Simulation summary

Crystal & Space group & Theory & Phonon thermal conductivity κ$_{ph}$ in the direction where it is highest, from the Boltzmann equation with r2SCAN at 300 K [W m⁻¹ K⁻¹] \\
\hline
Ag$_2$GaAlSe$_2$S$_2$ & C2 & r2SCAN & 0.74 \\